Calculated properties

compound, space group, system, method, remark, result
CsCl-type AgLi, #221, -, GGA-PBE, -, density of states within about 0.2 eV of the Fermi level 0.292 states/eV per atom
monoclinic ZrO2, -, +2% uniaxial strain along [010], SevenNet-l3i5+D3(BJ) (machine-learned potential), -, "energy relative to the unstrained cell 3.593 meV/atom; uniaxial stress, positive in tension 4.970 GPa"
hexagonal InGaO3, P63/mmc, -, GGA-PBEsol, without LO-TO splitting, highest zone-center phonon frequency 648 cm⁻¹
HfTe2, #164, -, vdW-DF-cx, -, elastic constant C13 18.09 GPa; elastic constant C33 48.72 GPa; elastic constant C44 21.46 GPa; Poisson's ratio (Hill average) 0.220